Simulation summary

Compound	Space group	Case	Theory	a [Å]	Lattice constant c [Å]	Density [g/cm^3]	⟨d_NN⟩ [Å]	Smallest first-neighbour distance of silicon [Å]	Maximum first-shell bond length around silicon [Å]
TiSi3C4	P3m1	at 2.5 GPa	DFT (r2SCAN)	3.114	10.36	3.439	1.899	1.871	1.900